First-principles data

With GGA-PBEsol, we obtain for perovskite BaTiO3 with 1 Ca for Ti and 1 O vacancy in 8 formula units (lowest arrangement found, stress-free, space group P1, pseudocubic axes a ≤ b ≤ c) (remark: not checked against measurements; functionals give different space groups; includes local shifts around the defects) an average a-axis polar displacement of titanium atoms of 0.006 Å and a mean Ti polar displacement along the c axis of 0.180 Å.
Calculations on (La, Cl) co-doped rutile TiO2 with 1 La replacing Ti and 1 Cl replacing O in 16 formula units (lowest arrangement found, stress-free, space group Cm, the ideal rutile cell's axes a ≤ b) with GGA-PBEsol (remark: not checked against measurements; the rutile cell can't hold a distortion that may lower it; functionals disagree on whether it's polar; its symmetry isn't settled; undoped rutile TiO2 comes out much too soft; includes local shifts around the defects) yield an average a-axis polar displacement of titanium atoms of 0.092 Å, an average polar displacement of Ti along b of 0.092 Å and a mean Ti polar displacement along the c axis of 0.012 Å.
With GGA-PBEsol, we obtain for rutile-structured TiO2 with Ti-site co-substitution of 1 B and 1 Ta per 16-f.u. supercell (lowest arrangement found, stress-free, space group P1, the ideal rutile cell's axes a ≤ b) (remark: not checked against measurements; the rutile cell can't hold a distortion that may lower it; undoped rutile TiO2 comes out much too soft; includes local shifts around the defects) an average a-axis polar displacement of titanium atoms of 0.004 Å, an average polar displacement of Ti along b of 0.016 Å and a mean Ti polar displacement along the c axis of 0.013 Å.
Calculations on perovskite BaTiO3 with 1 In for Ti and 1 interstitial H in 8 formula units (lowest arrangement found, stress-free, space group P1, pseudocubic axes a ≤ b ≤ c) with DFT-LDA (remark: not checked against measurements; includes local shifts around the defects) yield an average a-axis polar displacement of titanium atoms of 0.001 Å, an average polar displacement of Ti along b of 0.024 Å and a mean Ti polar displacement along the c axis of 0.128 Å.
With r²SCAN+rVV10, we obtain for a perovskite BaTiO3 supercell of 8 formula units with 1 Ti replaced by Sc and 1 H added interstitially (lowest arrangement found, stress-free, space group P1, pseudocubic axes a ≤ b ≤ c) (remark: not checked against measurements; includes local shifts around the defects) an average a-axis polar displacement of titanium atoms of 0.010 Å, an average polar displacement of Ti along b of 0.045 Å and a mean Ti polar displacement along the c axis of 0.145 Å.
With GGA-PBEsol, we obtain for perovskite BaTiO3 with 1 Mg substituting for Ti and 1 O vacancy per 8 formula units (lowest arrangement found, stress-free, space group Cm, pseudocubic axes a ≤ b ≤ c) (remark: not checked against measurements; includes local shifts around the defects) an average a-axis polar displacement of titanium atoms of 0.055 Å, an average polar displacement of Ti along b of 0.055 Å and a mean Ti polar displacement along the c axis of 0.072 Å.
With r²SCAN+rVV10, we obtain for the 8-formula-unit BaTiO3 perovskite supercell with 2 Nd substituted for Ba and 2 Al for Ti (one quasi-random cell, stress-free, space group Cm, pseudocubic axes a ≤ b ≤ c) (remark: not checked against measurements; includes local shifts around the defects) an average a-axis polar displacement of titanium atoms of 0.023 Å, an average polar displacement of Ti along b of 0.047 Å and a mean Ti polar displacement along the c axis of 0.047 Å.
Calculations on (Lu, F) co-doped rutile TiO2 with 1 Lu replacing Ti and 1 F replacing O in 16 formula units (lowest arrangement found, stress-free, space group Cm, the ideal rutile cell's axes a ≤ b) with r²SCAN+rVV10 (remark: not checked against measurements; the rutile cell can't hold a distortion that may lower it; undoped rutile TiO2 comes out much too soft; includes local shifts around the defects) yield an average a-axis polar displacement of titanium atoms of 0.007 Å, an average polar displacement of Ti along b of 0.007 Å and a mean Ti polar displacement along the c axis of 0.007 Å.
Calculations on anatase TiO2 co-doped with 1 Er substituting for Ti and 1 interstitial H per 16 formula units (lowest arrangement found, stress-free, space group Pm, the ideal anatase cell's axes a ≤ b) with GGA-PBEsol (remark: not checked against measurements; includes local shifts around the defects) yield an average a-axis polar displacement of titanium atoms of 0.000 Å, an average polar displacement of Ti along b of 0.004 Å, a mean Ti polar displacement along the c axis of 0.003 Å and an ionic polarization calculated from formal charges of 0.6 μC/cm2.
Calculations on perovskite-phase BaTiO3 with Zn occupying 1 of the Ba sites in 8 formula units (stress-free, space group P4mm, pseudocubic axes a ≤ b ≤ c) with GGA-PBEsol (remark: not checked against measurements; includes local shifts around the defects) yield an average a-axis polar displacement of titanium atoms of 0.000 Å, an average polar displacement of Ti along b of 0.000 Å and a mean Ti polar displacement along the c axis of 0.231 Å.
With r²SCAN+rVV10, we obtain for rutile-type TiO2 with 1 Ce substituted for Ti per 16 formula units (stress-free, space group Cm, the ideal rutile cell's axes a ≤ b) (remark: not checked against measurements; the rutile cell can't hold a distortion that may lower it; functionals disagree on how polar it is; undoped rutile TiO2 comes out much too soft; includes local shifts around the defects) an average a-axis polar displacement of titanium atoms of 0.015 Å, an average polar displacement of Ti along b of 0.027 Å and a mean Ti polar displacement along the c axis of 0.000 Å.
With r²SCAN+rVV10, we obtain for rutile TiO2 with 1 In for Ti and 1 F for O in 16 formula units (lowest arrangement found, stress-free, space group Cm, the ideal rutile cell's axes a ≤ b) (remark: not checked against measurements; functionals disagree on how polar it is; undoped rutile TiO2 comes out much too soft; includes local shifts around the defects) an average a-axis polar displacement of titanium atoms of 0.024 Å, an average polar displacement of Ti along b of 0.024 Å and a mean Ti polar displacement along the c axis of 0.014 Å.